Computed values

Task: estimate the HISS result for Sn$_2$Pb$_3$Si$_3$ [#38].
Answer: volume per atom 30.1 Å^3/atom

Task: estimate the GFN1-xTB (tight binding) result for zinc-blende SiGe.
Answer: volume per atom 23.1 Å^3/atom